saddle point for N migration into the Si-terminated (011) surface of IrSi, axes b < a < c, the most weakly bound atom of an adsorbed layer of 5.1 N atoms/nm² (4 per cell), with the others left on the surface, between its most stable site up to 2.15 Å deep and that 2.15 to 4.3 Å deep by rev-vdW-DF2 (remark: the layer reconstructs the surface, and other reconstructions may be lower; a whole plane shifted sideways, so it may depend on the slab's size) → height of N above the clean surface's top atoms -4.13 Å, distance from N to the nearest Si 1.85 Å, distance from N to the nearest Ir 1.96 Å, distance from N to the nearest other N of the layer 4.77 Å, Bader charge of N -1.47 e
N_ad on RuAl(110) (mixed Al/Ru termination), 4 N* per cell, areal density 5.3 nm⁻², weakest-binding N at its minimum-energy site, other N* staying adsorbed by rev-vdW-DF2 → height of N above the clean surface's top atoms 1.11 Å, distance from N to the nearest Ru 1.87 Å, distance from N to the nearest Al 1.91 Å, distance from N to the nearest other N of the layer 3.37 Å, Bader charge of N -1.13 e